Computed values

compound; system; method; nearest-neighbor distance from the molecule's Cl to surface W [Å]; nearest-neighbor distance from the molecule's Mo to surface W [Å]; height of the precursor Mo atom above the topmost heavy atom of the undisturbed layer [Å]; net Bader charge of the adsorbed molecule [e]
bare W(110); "MoCl5 adsorbed on a full inhibitor layer of pentanenitrile (bound by BuCN → C5H8N* + ½ H2; 2.7 per nm²), less one molecule per cell,, 1.48 nm² cell"; r2SCAN+rVV10; 2.53; 2.64; -0.9; -1.92